Computed values

We ran r2SCAN on HgBeS₂ (#33) and found that its Kurtz–Perry effective second-harmonic generation coefficient d_KP is 18.1 pm/V, its d_max for E(2ω) ∥ E(ω) is 38.4 pm/V and its Miller's delta is 0.106 pm/V.